Simulation summary

When SnN₂(201) surface (Pa3̄, cubic) is calculated with r2SCAN meta-GGA, the surface energy γ is 1.89 J m-2. We ran an optimally tuned hybrid (PBE-based, with a spin-orbit correction) on Cu3TaTe4 (P-43m) and found that its computed smallest vertical gap minus fundamental gap at the optimally tuned hybrid level is 0.66 eV.